Computed values

With scalar-relativistic r²SCAN, we obtain for the K + Ru system (two neutral atoms in free space) (lowest-energy electronic state found) an energy of the HOMO with the atoms 0.6 Å apart of -4.03 eV, an energy of the HOMO with the atoms 0.7 Å apart of -4.05 eV, an energy of the HOMO with the atoms 0.8 Å apart of -4.50 eV, an energy of the HOMO with the atoms 0.9 Å apart of -5.01 eV, an energy of the HOMO with the atoms 1 Å apart of -5.51 eV and an energy of the HOMO with the atoms 1.1 Å apart of -5.21 eV. With ωB97M-V/SMD//B3LYP-D4, we obtain for the second intermediate in the aqueous cleavage of the Si-Si bond of SiH2(OH)-SiF3 (a cluster model of silicon) by OH⁻ (3 further explicit waters, etchant at 1 mol/L, associative path; at this point: with the bond broken and a new group on the center) an IAO net charge q(Si) of the central atom of 1.37 e and an IAO charge on the leaving Si of 1.05 e. With transition-state theory on ωB97M(2)//PBE0-D3(BJ) with Lindemann falloff, we obtain for the gas-phase reaction Al(CH3CH(CH3)O)Cl2 → Al(CH3)Cl2 + CH3CHO (remark: the same calculation in ωB97M-V missed its lab check on main-group rates; the saddle lies below the separated products) a base-10 logarithm of the reaction rate constant in s⁻¹ at 300 °C in N2 at 100 Pa of -0.1. Calculations on the reaction AlF2* → AlF* + F* on W(110) with harmonic transition-state theory on RPBE//rev-vdW-DF2 yield a log10 k_fwd (s⁻¹) at 200 °C of 8.0, a log10 k_fwd (s⁻¹) at 300 °C of 8.8, a log10 k_fwd (s⁻¹) at 400 °C of 9.4 and a log10 k_b (s⁻¹ per site, unit coverages) at 300 °C of 11.0. With HISS, we obtain for the nitrogen-on-oxygen substitutional defect in amorphous indium-gallium-zinc oxide (In:Ga:Zn molar ratio of 5:1:6) (averaged over sites) (remark: a learned potential made the glass; not checked against measurements, and a related check on crystals missed; a single hole may be bound too weakly) an effective electron–electron correlation energy U of 0.23 eV. With PBE0-D3(BJ)//ωB97X-D3(BJ), we obtain for gaseous SbHBr2 (name: dibromohydridoantimony) (remark: not checked against measurements) an IE_v of 9.57 eV, an adiabatic ionization energy (AIE) including structural rearrangement of the cation of 8.98 eV, an EA_vert of 0.59 eV, an adiabatic electron affinity EA_ad of 1.99 eV and a first VDE of the corresponding monoanion of 3.52 eV. With DD-RSH-CAM, we obtain for germanium-site titanium (Ti_Ge) in α-germanium telluride in No. 160 (remark: a charge may not be stable; this method missed its lab check) a most positive stable charge of 1 e and a minimum stable charge q_min of 0.00 e. With harmonic transition-state theory on optB88-vdW//rev-vdW-DF2, we obtain for NH3_ads → NH2_ads + H_ads on silicon-terminated NiSi2(111) (remark: the same calculation in rev-vdW-DF2 missed its lab check on barriers) a log10 k_fwd (s⁻¹) at 200 °C of 5.0, a log10 k_fwd (s⁻¹) at 300 °C of 6.2, a log10 k_fwd (s⁻¹) at 400 °C of 7.1, a log10 k_b (s⁻¹ per site, unit coverages) at 300 °C of 1.7 and a base-10 logarithm of the reactive sticking coefficient at 300 °C of -3.3. With transition-state theory on HSE06-D3(BJ)//r²SCAN+rVV10, we obtain for (cyclopentadienyl)tris(dimethylamido)hafnium adsorbed on a full inhibitor layer of butyltrihydroxysilane (bound by Si(nBu)(OH)3 + H* → SiC4H11O2* + H2O; 2.8 per nm²) on amorphous SiO2 with 4.1×10¹⁴ OH/cm² (1.45 nm² supercell) (remark: not checked against measurements; one patch of a glass that a learned potential made; the slab has a lower form; with estimated vibrations) an E_a(molecular desorption, 250 °C) in the Arrhenius rate law of 0.88 eV, a log10(k_des/s⁻¹) for molecular desorption at 150 °C of 8.6, a log10(k_des/s⁻¹) for molecular desorption at 250 °C of 10.6 and a log10(k_des/s⁻¹) for molecular desorption at 350 °C of 11.9. With PBE0-D3(BJ) on r²SCAN+rVV10 geometries, we obtain for the reaction Hf-O + HBr → Hf-Br + H-O of one molecule with one Hf-O bond in amorphous HfO2 (at one 1.92 Å bond picked for a low transition state, with the attacked Hf bonded to 7 O, and the leaving O to 2 Hf at an angle of 113° to the bond) (remark: a learned potential made the glass) a calculated Γ-point band gap of the cell before the molecule is introduced of 6.44 eV. Calculations on the complex formed by substitutional gallium and substitutional tin (Ga_Si–Sn_Si) in silicon (charge 0, spin 1/2, about C3v symmetry, nucleus: Si with 4 Si at 2.35 to 2.36 Å, 5.94 Å from the atom with the most spin, mean of 3 alike) with HSE06 (remark: probably depends on the cell's size) yield an atomic spin population (Voronoi partitioning) of 0.012 electrons, a p-orbital spin population in the atom's PAW sphere of 0.005 electrons and a d-projected spin magnetization within the atom's PAW sphere of 0.001 electrons. Calculations on the gas-phase dissociation SnH2(tBu) → SnH(tBu) + H with r²SCAN-D4//ωB97X-D3(BJ) (remark: not checked against measurements) yield a bond dissociation energy (BDE) at 0 K of 2.18 eV.